* B20 RuGe in P213: BEEF-vdW lowest optical phonon at the zone centre (negative if imaginary) 114.8 cm⁻¹
* TaNi2Si2 in I4/mmm: DFT (PBEsol) (remark: without LO-TO splitting) highest zone-center phonon frequency 562 cm⁻¹
* CaAlAsO in P6₃mc, hexagonal: PET-MAD-S 1.6+D3(BJ) (machine-learned potential) (remark: without LO-TO splitting) highest zone-center phonon frequency 808 cm⁻¹
* KBSiS₄ in I4̄, tetragonal: hybrid DFT (HSE06) calculated band gap 4.58 eV
* CdHg₃STe₃ in Amm2, orthorhombic, -0.8% isotropic strain within the (001) plane: DFT (PBEsol) calculated band gap 0.00 eV
* Mg₃Rh₃In in R3̄m, rhombohedral: HISS calculated band gap 0.00 eV
* Sn₂Pb₅Si in R3m, rhombohedral: DFT-LDA volume 36.1 Å³ per atom
* anatase-type SnO₂ in I4₁/amd, tetragonal: r2SCAN+D3(BJ)-ATM calculated smallest direct gap 2.803 eV [experimental value: SnO2 (P42/mnm): band gap 3.6 eV (n-type)]